Computed values

LDA on r²SCAN+rVV10 geometries run on slab model of the monoclinic Hf0.5Zr0.5O2 (001) surface (P21/c, free-standing, 6 cation layers), Hf and Zr in alternate planes, 2×1 cell, bare, doped with 1 Ti for Hf per 53 Å² cell, dopants in the middle layers (remark: not checked against measurements) finished: solution energy relative to rutile TiO2 and monoclinic HfO2 = 0.302 eV per Ti